Simulation summary

Q: What does DFT (r2SCAN) give for rhombohedral Cd3Sn2S3Se2 (space group R3m, #160)?
A: The hole mass (harmonic mean over directions) is 1.360 m_e.

Task: estimate the TM result for tetragonal SnAl2S (space group I-42d, #122).
Answer: hole mass (harmonic mean over directions) 1.000 m_e

Q: What does DFT (r2SCAN) give for okayamalite (Ca2B2SiO7) (uniaxially strained by +2% along [100]) (remark: doubtful)?
A: The hole mass (harmonic mean over directions) is 6.621 m_e.

Task: estimate the r2SCAN-L result for monoclinic YNa2SbTe4 (space group P2/m, #10).
Answer: hole mass (harmonic mean over directions) 0.351 m_e

Q: What does DFT (PBEsol) give for Cs2SrSnGeTe4 (space group Cm)?
A: The hole mass (harmonic mean over directions) is 0.442 m_e.

Task: estimate the DFT (PBEsol) result for Cd2Zn5S4Se3 (space group R3m).
Answer: hole mass (harmonic mean over directions) 0.385 m_e

Task: estimate the DFT (r2SCAN) result for trigonal Sc2CF2 (space group P-3m1, #164) (remark: doubtful).
Answer: hole mass (harmonic mean over directions) 1.085 m_e

Q: What does vdW-DF give for orthorhombic NaLi2Ba3SbBi2 (space group Ima2, #46)?
A: The hole mass (harmonic mean over directions) is 0.189 m_e.